crystal & case & functional & remark & energy relative to the polar Pca21 phase [meV per formula unit] \\
\hline
tetragonal (P42/nmc) Hf0.25Zr0.75O2 with Sr on 3.12% of the cation sites and compensating vacancies on 1.56% of the O sites & stress-free, one quasi-random Zr24Hf7SrO63 cell & DFT-LDA & the same calculation in r2SCAN+rVV10 missed its lab check & 8.7 \\
antipolar orthorhombic (Pbca) Hf0.5Zr0.5O2 with Y on 3.12% of the cation sites and F on 1.56% of the anion sites & stress-free, one quasi-random Zr16Hf15YO63F cell & DFT-LDA & not checked against measurements & -14.2 \\
antipolar orthorhombic (Pbca) ZrO2 co-doped with 3.12 cat.% Sr and 6.25 cat.% Nb & stress-free, one quasi-random Zr29Nb2SrO64 cell & r²SCAN+rVV10 & not checked against measurements & -14.7 \\
tetragonal (P42/nmc) ZrO2 with Mg on 3.12% of the cation sites and Ta on 6.25% of the cation sites & stress-free, one quasi-random Zr29Ta2MgO64 cell & DFT-LDA & the same calculation in r2SCAN+rVV10 missed its lab check & 13.3 \\
monoclinic (P21/c) Hf0.5Zr0.5O2 with La on 6.25% of the cation sites, compensating vacancies on 1.56% of the O sites and uncompensated vacancies on 1.56% of the O sites & stress-free, one quasi-random Hf15Zr15La2O62 cell & r²SCAN+rVV10 & not checked against measurements & -11.6 \\
antipolar orthorhombic (Pbca) ZrO2 with Ge on 3.12% of the cation sites and Ce on 3.12% of the cation sites & stress-free, one quasi-random Zr30GeCeO64 cell & r2SCAN meta-GGA & not checked against measurements & 10.3 \\
tetragonal P42/nmc ZrO2 co-doped with Nb on 6.25% of cation sites and N on 3.12% of anion sites & stress-free, one quasi-random Zr30Nb2O62N2 cell & DFT-LDA & the same calculation in r2SCAN+rVV10 missed its lab check & 10.8 \\
antipolar orthorhombic (Pbca) HfO2 co-doped with 3.12 cat.% Al and 3.12 cat.% V & stress-free, one quasi-random Hf30AlVO64 cell & HSE06 on r²SCAN+rVV10 geometries & not checked against measurements & 4.0 \\
antipolar orthorhombic (Pbca) Hf0.5Zr0.5O2 co-doped with 12.5 cat.% Al and 6.25 cat.% Mo & stress-free, one quasi-random Hf13Zr13Al4Mo2O64 cell & HSE06 on r²SCAN+rVV10 geometries & not checked against measurements & 47.1 \\
Al/Mo co-doped tetragonal HfO2 (P42/nmc) with 6.25% Al and 3.12% Mo on the cation sites & stress-free, one quasi-random Hf29Al2MoO64 cell & HSE06 on r²SCAN+rVV10 geometries & the same calculation in r2SCAN+rVV10 missed its lab check; the tetragonal cell is distorted, and is tetragonal only on average & 4.0 \\
tetragonal (P42/nmc) Hf0.25Zr0.75O2 with Gd on 6.25% of the cation sites and compensating vacancies on 1.56% of the O sites & stress-free, one quasi-random Zr23Hf7Gd2O63 cell & r²SCAN+rVV10 & this method missed its lab check & 7.6 \\
nonpolar Pbcn phase of Hf0.5Zr0.5O2 with 6.25% cation-site Al and 3.12% anion-site Cl substitution & stress-free, one quasi-random Hf15Zr15Al2O62Cl2 cell & r2SCAN meta-GGA & not checked against measurements & 8.9 \\
monoclinic P21/c phase of ZrO2 with 6.25 cat.% Sc, a compensating O-vacancy site fraction of 1.56% and an uncompensated one of 3.12% & stress-free, one quasi-random Zr30Sc2O61 cell & r2SCAN meta-GGA & not checked against measurements & -42.0 \\
antipolar orthorhombic (Pbca) Hf0.75Zr0.25O2 with Si on 6.25% of the cation sites & stress-free, one quasi-random Hf23Zr7Si2O64 cell & DFT (PBEsol) & not checked against measurements & 13.4 \\
tetragonal P42/nmc ZrO2 with Ho substituting 12.5% of the cation sites and charge-compensating vacancies on 3.12% of the O sites & stress-free, one quasi-random Zr28Ho4O62 cell & r2SCAN meta-GGA & the same calculation in r2SCAN+rVV10 missed its lab check; a more distorted form of the stress-free polar phase is lower & -42.6 \\
HfO2:Si,Ce (6.25 and 6.25 cat%, respectively) in the monoclinic P21/c phase & stress-free, one quasi-random Hf28Si2Ce2O64 cell & DFT-LDA & not checked against measurements & -38.0 \\